First-principles data

Within r²SCAN, rhombohedral CaY2Ag2O5 (R-3m) is found to have an E_form of -2.38 eV atom⁻¹.
Within r²SCAN, cubic PrTh3 (Pm-3m) is found to have a density of 10.55 g/cc, a decomposition energy (negative if stable) of 69 meV per atom and a DOS(EF) of 1.24 per eV per atom.
monoclinic iron(III) oxide (C2/m) was studied in r²SCAN+U+rVV10, where its maximum on-site magnetic moment equals 3.79 μ_B, its saturation magnetization equals 0.00 T and its energy by which FM order is favored over the best competing order equals -200 meV per magnetic atom. Experimentally, Fe2O3 (α, corundum, R-3c) has an ordered moment of 5 μB (for Fe). Experimentally, Fe2O3 (γ, cubic spinel structure, Fd-3m) has a saturation magnetisation of 0.503 T (powder).
rhombohedral Lu10Mo3Fe15CoAl (R3m) was studied in r²SCAN, where its cell volume per atom equals 16.4 A^3/atom.
Within PBEsol+DMFT at 600 K, monoclinic Bi5V2O12 (C2) is found to have a fractional character of one magnetic ion type at the poorer band-gap edge from DMFT of 42 %.
Within r²SCAN, tetragonal Sc4MoN4 (P4/nmm) (remark: the magnetic order is undecided) is found to have a magnetic moment of 0.00 Bohr magnetons per atom.
Within r²SCAN+U, triclinic BaTi2O4 (P-1) is found to have a density of 4.85 g/cc and a decomposition energy (negative if stable) of 34 meV per atom.
Tc2Al (I4/mmm) was studied in r²SCAN, where its E_form equals -0.46 eV atom⁻¹.
Ag2VO(P2O7) (P21/c) was studied in r²SCAN+U, where its compression modulus equals 73 GPa.
Zn2Co3MoS8 (P-43m) was studied in r²SCAN, where its magnetic moment equals 0.00 Bohr magnetons per atom.
Within r²SCAN+rVV10, the (103) face of tetragonal Ag2Mn4GeTe3 (P-4m2) is found to have a specific surface energy of 0.40 J/m².
rhombohedral LiTi4V3N8 (R-3m) was studied in r²SCAN, where its shear modulus equals 195 GPa and its Young's modulus (Y) equals 464 GPa.
Within r²SCAN+rVV10, the (012) face of orthorhombic CaPbSnGeTe4 (Pmmm) is found to have a specific surface energy of 0.41 J/m².
Within r²SCAN, tetragonal LaMgSi2 (I41/amd) is found to have a shear modulus of 58 GPa and a Young's modulus (Y) of 138 GPa.
Within r²SCAN, the (021) face of orthorhombic Mn2PdPt (Cmmm) is found to have a specific surface energy of 1.67 J/m².
monoclinic Cu4ZnMn2O8Te (C2/m) was studied in r²SCAN+U, where its density equals 5.56 g/cc and its decomposition energy (negative if stable) equals 73 meV per atom.
monoclinic Sr2Ti2AsF5 (P21) was studied in r²SCAN+U (remark: the magnetic order is undecided), where its magnetic moment equals 0.06 Bohr magnetons per atom.
LiSr2FeN2 (P42/mmc) was studied in r²SCAN, where its compression modulus equals 65 GPa.
Within r²SCAN+U+rVV10, monoclinic AlTiS3 (C2/m) is found to have a maximum on-site magnetic moment of 0.82 μ_B, a saturation magnetization of 0.00 T and an energy by which FM order is favored over the best competing order of -24 meV per magnetic atom.
Within r²SCAN, cubic ScPt2In (Fm-3m) is found to have a calculated energy gap of 0.00 eV.
ErNi2ScO5 (Pmc21) was studied in r²SCAN+U (remark: 4f moments left out), where its maximum on-site magnetic moment equals 1.64 μ_B, its saturation magnetization equals 0.00 T and its energy by which FM order is favored over the best competing order equals -46 meV per magnetic atom.
Within r²SCAN, Lu2VMnC3 (Cm) (element: C) is found to have an average C 1s screening shift of -1.39 eV.
Within r²SCAN, cubic TiMoMn4 (F-43m) is found to have a shear modulus of 83 GPa and a Young's modulus (Y) of 195 GPa.
Within r²SCAN, the (100) face of B20 nickel monosilicide (P213) (spin-unpolarized) is found to have a specific surface energy of 0.86 J/m².